Computed values

OH on Mo(110) with 8.9 preadsorbed Cl atoms per nm², 1.12 nm² of surface per periodic cell by rev-vdW-DF2 (remark: the layer rearranges into a higher form than its reference, and a lower one may exist) -> shortest O-Mo distance (adsorbate O, surface Mo) 2.10 Å, O-H bond length of the adsorbed species 0.98 Å